Computed values

At the HSE06 on r2SCAN geometries level, a Ga atom (with a share of the trapped electrons; neighbours O at 1.85, 1.86 and 1.97 Å; nearest metal Ga at 2.67 Å; 1.67 Å from the defect) at an O vacancy (charge 0; the missing O was bonded to 2 Ga and 1 Zn; nearest metals Ga at 1.6 Å, Ga at 1.7 Å, Zn at 2.6 Å, Ga at 3.3 Å and Zn at 3.5 Å) in low-density a-InGaZnO4 model with ρ = 5.24 g·cm⁻³ (remark: such values missed their lab check; a learned potential made the glass) shows a NQCC C_Q for Ga-71 of 10.0 MHz and a quadrupolar asymmetry of 0.20.
According to r2SCAN on r2SCAN+rVV10 geometries, a Si atom (bonded to O and 3 C) of intact adsorbed SiMe3(OMe) on pristine Ru(0001) (θ = 0.99 nm⁻²) has a Bader charge on Si in the ground state of 2.89 e.